[DFT (PBEsol)] tetragonal B7N5P2 (No. 119), at p = 5 GPa: computed band gap = 0.41 eV
[r2SCAN meta-GGA] rhombohedral GeMgO6Sc2 (No. 148): computed band gap = 5.33 eV
[HSE06 hybrid DFT] rhombohedral Be3HgS2Te2 (No. 160): computed band gap = 0.00 eV
[rMS-RPBEl] tetragonal Br4Cs2F2Se (No. 139): computed band gap = 2.52 eV